Computed values

Q: What does rev-vdW-DF2 give for the HN(CH$_3$)$_2$–NiSi(010) adsorption system (nickel/silicon surface termination, Miller indices in the b < a < c setting)?
A: The zero-point energy change on adsorption (ΔZPE) is 0.07 eV, the net Bader charge of the adsorbate is -0.05 e, the work function change upon adsorption at one adsorbate per 1.16 nm² is -1.04 eV and the highest-frequency harmonic mode of the adsorbate is 3167 cm^-1.